First-principles data

clean Cu(111) surface, As atom (bonded to 2 H and C, and to Cu of the surface) of intact adsorbed AsH2(tBu), adsorbed at a surface density of 1.14 × 10¹⁴ per cm² by PBEsol ΔSCF on r2SCAN+rVV10 geometries (remark: its lab check passed, but had no case like this; its calibration, in a metal, may not carry over) → As 3d5/2 core-level binding energy relative to EF (calibrated against one experimental peak) 42.34 eV
bare (110) face of InAs, surface As atom (bonded to 3 In, and to Hf of the adsorbate; 0.2 Å below the adsorbate-free surface's top heavy atom) beside the adsorbed product of the step Hf(NMe2)4 → Hf(NMe2)3* + NMe2*, adsorbed at a surface density of 0.64 × 10¹⁴ per cm² by HSE06 ΔSCF on r2SCAN+rVV10 geometries (remark: its lab check passed, but had no case like this; its calibration, in a metal, may not carry over; the product may have lower forms) → BE(As 3d5/2) relative to E_vac of the surface prior to adsorption (single-line experimental calibration) 45.37 eV